Simulation summary

beta-gallia (space group C2/m), Ca incorporated on the Ga sublattice, charge +1, spin 1, on the Ga site with 6 O at a mean 2.00 Å, about C1 symmetry, nucleus: O with 3 Ga at 1.84 to 1.98 Å, 2.73 Å from the atom with the most spin
functional: PBEsol on HSE06 geometries
isotropic ¹⁷O hyperfine coupling a: -7.38 MHz
axial ¹⁷O hyperfine coupling b (A∥ = a + 2b): -11.4 MHz
quadrupole coupling eQVzz/h of ¹⁷O: 2.70 MHz
net spin on the atom (in its Voronoi cell): 0.146 electrons

regular Si atom (as a self-trapping site) near the interface of SiO2 on Si(001), 2.3 Å into the amorphous SiO2 from interface 2, at a site bonded to 4 O, Fermi level at the VBM of Si
functional: HSE06 hybrid DFT
remark: one site in one model; not checked against measurements
formation energy from the neutral site as built (charge 0): 0.00 eV